Calculated properties

| Formula | Case | Method | Remark | BE(Zn 2p3/2) relative to E_vac of the surface prior to adsorption (single-line experimental calibration) [eV] |
|---|---|---|---|---|
| hydroxylated wurtzite ZnO(0001) (5.6 bridging OH/nm²) | surface Zn atom (bonded to 3 O, and to O of the adsorbate; 1.2 Å below the adsorbate-free surface's top heavy atom; one of 2 alike) beside intact adsorbed HCOOH, coverage = 0.92/nm2 | PBEsol ΔSCF on r²SCAN+rVV10 geometries | the slab has an unscreened polarization field; the slab's own field lowers the top's lines by roughly 0.2 eV against the substrate's; its calibration, in a metal, may not carry over; at best metastable, as a reacted form is lower; a bond of the surface opens | 1024.29 |